Simulation summary

[r²SCAN+U] Ba2MgMo4O28P8 (P1, triclinic): mean Bader charge (Ba) = 1.72 e, mean Bader charge (Mg) = 1.77 e, mean Bader charge (Mo) = 1.84 e, mean Bader charge (P) = 3.86 e, mean Bader charge (O) = -1.55 e
[r²SCAN+rVV10] C14H22Cl4N4 (P-1, triclinic): mean Bader charge (C) = 0.23 e, mean Bader charge (H) = 0.22 e, mean Bader charge (N) = -1.25 e, mean Bader charge (Cl) = -0.77 e
[r²SCAN] AsNiPu (P63/mmc, hexagonal): mean Bader charge (Pu) = 1.43 e, mean Bader charge (Ni) = -0.37 e, mean Bader charge (As) = -1.06 e
[r²SCAN] Mg4Cu2Ga3 (C2/m): mean Bader charge (Mg) = 1.48 e, mean Bader charge (Cu) = -1.29 e, mean Bader charge (Ga) = -1.12 e
[r²SCAN] La2Sn2Zn (C2/m, monoclinic): mean Bader charge (La) = 1.36 e, mean Bader charge (Zn) = -0.58 e, mean Bader charge (Sn) = -1.07 e
[r²SCAN] Ag4O4S (I-42m, tetragonal): mean Bader charge (Ag) = 0.38 e, mean Bader charge (S) = 4.03 e, mean Bader charge (O) = -1.39 e
[r²SCAN] Na2Mo2O5(SeO3)2 (C2/c): mean Bader charge (Na) = 0.91 e, mean Bader charge (Mo) = 2.81 e, mean Bader charge (Se) = 2.11 e, mean Bader charge (O) = -1.06 e
[r²SCAN] BaLa2MgRu (P4/mmm, tetragonal): mean Bader charge (Ba) = 0.68 e, mean Bader charge (La) = 0.70 e, mean Bader charge (Mg) = 0.85 e, mean Bader charge (Ru) = -2.88 e
[r²SCAN+U] ZnCoP2O7 (C2): mean Bader charge (Zn) = 1.47 e, mean Bader charge (Co) = 1.50 e, mean Bader charge (P) = 3.90 e, mean Bader charge (O) = -1.54 e
[r²SCAN] Au4InSb (P2/c, monoclinic): mean Bader charge (Au) = -0.37 e, mean Bader charge (In) = 0.89 e, mean Bader charge (Sb) = 0.57 e
[r²SCAN+rVV10] Sc3Se8TiTl3 (R-3m, rhombohedral): mean Bader charge (Tl) = 0.60 e, mean Bader charge (Sc) = 1.79 e, mean Bader charge (Ti) = 1.78 e, mean Bader charge (Se) = -1.12 e
[r²SCAN+rVV10] C5H11ClN4O (P21, monoclinic): mean Bader charge (C) = 0.28 e, mean Bader charge (H) = 0.19 e, mean Bader charge (O) = -1.18 e, mean Bader charge (N) = -0.40 e, mean Bader charge (Cl) = -0.75 e
[r²SCAN] La2Rh3 (Cmce, orthorhombic): mean Bader charge (La) = 1.37 e, mean Bader charge (Rh) = -0.91 e
[r²SCAN] FO2V (Cc, monoclinic): mean Bader charge (V) = 2.37 e, mean Bader charge (O) = -0.85 e, mean Bader charge (F) = -0.68 e
[r²SCAN] Ca2TaIr3 (P63/mmc): mean Bader charge (Ca) = 1.33 e, mean Bader charge (Ta) = 1.21 e, mean Bader charge (Ir) = -1.29 e
[r²SCAN] Tl (Im-3m, cubic): mean Bader charge (Tl) = 0.00 e
[r²SCAN] H8Mg2OsRa (P42/mmc, tetragonal): mean Bader charge (Ra) = 1.52 e, mean Bader charge (Mg) = 1.67 e, mean Bader charge (Os) = -0.20 e, mean Bader charge (H) = -0.58 e
[r²SCAN+rVV10] GeLa3Te2 (Immm, orthorhombic): mean Bader charge (La) = 1.55 e, mean Bader charge (Ge) = -1.91 e, mean Bader charge (Te) = -1.37 e
[r²SCAN] Sr8Ag2Au (C2/m): mean Bader charge (Sr) = 0.94 e, mean Bader charge (Ag) = -2.39 e, mean Bader charge (Au) = -2.75 e
[r²SCAN] AmI4O12Pd (P1, triclinic): mean Bader charge (Pd) = 0.75 e, mean Bader charge (Am) = 2.17 e, mean Bader charge (I) = 2.66 e, mean Bader charge (O) = -1.13 e
[r²SCAN+U+rVV10] K2Cu(C2O4)2·4H2O (P21/c, monoclinic): mean Bader charge (K) = 0.89 e, mean Bader charge (Cu) = 1.24 e, mean Bader charge (H) = 0.62 e, mean Bader charge (C) = 1.74 e, mean Bader charge (O) = -1.24 e
[r²SCAN] PdPt6Ti (P4/mmm, tetragonal): mean Bader charge (Ti) = 1.71 e, mean Bader charge (Pd) = 0.12 e, mean Bader charge (Pt) = -0.31 e
[r²SCAN] HNa3O2 (Ima2, orthorhombic): mean Bader charge (Na) = 0.84 e, mean Bader charge (O) = -1.50 e, mean Bader charge (H) = 0.48 e
[r²SCAN] Ba3O6W (P-1, triclinic): mean Bader charge (Ba) = 1.58 e, mean Bader charge (W) = 3.13 e, mean Bader charge (O) = -1.31 e